compound; symmetry; system; functional; remark; binding energy (BE) of one additional H atom [eV]; volume change on inserting one H atom [Å3]; ΔM_tot of the cell on adding one H atom [μB]
GdNiZn; P-62m; interstitial H; r²SCAN; -; 0.50; 3.8; 0.18
Co₂AlSi₂; #164; hydrogen interstitial (Hᵢ); BEEF-vdW; -; -0.83; 2.5; 0.00
TaPtGe; Pnma; interstitial H; r²SCAN; -; -0.47; 5.0; 0.00
Ni2AlSi3; Pn-3m; interstitial H; r²SCAN; -; -1.28; 3.6; 0.00
TbTh₂Al₆; #12; hydrogen interstitial (Hᵢ); r²SCAN; 4f moments left out; 0.40; -2.2; 0.00
Pr₂Pt; #62; hydrogen interstitial (Hᵢ); r²SCAN; 4f moments left out; 0.57; 6.0; 0.00
SmIr₄B₄; #86; hydrogen interstitial (Hᵢ); r²SCAN; 4f moments left out; -0.71; 2.9; 0.00
LaNiGe₃; #107; hydrogen interstitial (Hᵢ); LDA; -; -0.51; 3.9; 0.00
CaAl₆; #65; hydrogen interstitial (Hᵢ); r²SCAN; -; -0.21; -0.1; 0.00
ZrNbC₂; #166; hydrogen interstitial (Hᵢ); r²SCAN; -; -1.25; 2.8; 0.00
TmScPt; Pnma; interstitial H; r²SCAN; 4f moments left out; 0.49; 1.9; 0.00
C15 SrPd₂; -; hydrogen interstitial (Hᵢ); r²SCAN; -; 0.20; 7.3; 0.00
LuGa3; Pm-3m; interstitial H; r²SCAN; -; -0.63; 6.9; 0.00
YbNiAl; #189; hydrogen interstitial (Hᵢ); r²SCAN; -; 0.54; 2.5; 0.00
SrLaAl₆; #38; hydrogen interstitial (Hᵢ); r²SCAN; -; 0.38; 0.3; 0.00
BaPd5; P6/mmm; interstitial H; BEEF-vdW; -; 0.03; 4.5; 0.00
UIrGa; #189; hydrogen interstitial (Hᵢ); r²SCAN; -; -0.33; 4.7; 0.26
TbNi₂B₆; #65; hydrogen interstitial (Hᵢ); r²SCAN; 4f moments left out; -0.96; 2.2; 0.00
LaNi₂; #191; hydrogen interstitial (Hᵢ); r²SCAN; -; 0.24; 1.3; 0.00
high-temperature LaIr₂Si₂; -; hydrogen interstitial (Hᵢ); r²SCAN; -; -0.20; 2.6; 0.00
Dy3Ni6Si2; Im-3m; interstitial H; r²SCAN; 4f moments left out; 1.02; -0.6; 0.00
LaNiZn; #189; hydrogen interstitial (Hᵢ); r²SCAN; -; 0.39; 2.2; 0.00
TaNbC2; R-3m; interstitial H; r²SCAN; -; -1.72; 3.9; 0.00
CaPd5; Cmmm; interstitial H; r²SCAN; -; 0.44; 3.8; 0.00